[r2SCAN+D3(BJ)] BiIn3Se6 (P21/m), Pb substituting for Bi, 1 in 4: substitution energy E_sub = 0.5 eV
[GGA-PBEsol] CoCuF6 (R-3), Ni substituting for Co, 1 in 4 (remark: doubtful): substitution energy E_sub = 0.6 eV
[PET-OMat-S (machine-learned potential)] Au2Y (I4/mmm), Cd substitutional on Au, site fraction 1/18: substitution energy E_sub = 0.8 eV
[GGA-PBEsol] rock salt NbC (Fm-3m), Cu substitutional on Nb, site fraction 1/16: substitution energy E_sub = 5.0 eV
[rVV10] In8Te3Se4S (P3m1), Bi substitutional on Se (site 3 of 4), site fraction 1/12: substitution energy E_sub = 1.6 eV
[BEEF-vdW] InPt6Cr (P4/mmm), Cu substitutional on Cr, site fraction 1/4 (remark: doubtful: it includes the strain energy of another functional's geometry): substitution energy E_sub = 0.6 eV
[PET-OMat-S+D3(BJ) (machine-learned potential)] InGa2TeSe2 (P1), P substituting for Se (site 4 of 4), 1 in 12: substitution energy E_sub = 1.1 eV
[DFT-LDA] Y4CSn2 (I4/mmm), Sb substitutional on Sn, site fraction 1/10 (remark: doubtful: it includes the strain energy of another functional's geometry): substitution energy E_sub = -0.5 eV
[TM] Pd3Te4 (I41/amd), Pt substitutional on Pd (4-fold site), site fraction 1/12 (remark: doubtful: it includes the strain energy of another functional's geometry): substitution energy E_sub = 0.2 eV
[HSE] Hg2CdMgSe4 (I-42m), Ga substitutional on Cd, site fraction 1/4 (remark: doubtful: it includes the strain energy of another functional's geometry): substitution energy E_sub = 0.9 eV
[GGA-PBEsol] Nb4LaLi3O12 (Im-3), Bi substitutional on Nb, site fraction 1/8: substitution energy E_sub = 4.8 eV
[r²SCAN] Hf3TaAl2C2 (P3m1), Zr substituting for Hf (site 2 of 3), 1 in 12: substitution energy E_sub = 0.1 eV
[PET-OMat-S (machine-learned potential)] AuBa2 (I41/amd), Pt substitutional on Au, site fraction 1/8: substitution energy E_sub = -0.4 eV
[r²SCAN] L10 FeNi (P4/mmm), Si substitutional on Fe, site fraction 1/16: substitution energy E_sub = -0.8 eV
[r²SCAN] Mg9Si5 (P63/m), Zn substituting for Si (site 2 of 3), 1 in 10: substitution energy E_sub = 0.8 eV
[r2SCAN+rVV10] PbZrCa2O6 (R3), Se substitutional on O (site 1 of 2), site fraction 1/24: substitution energy E_sub = 4.6 eV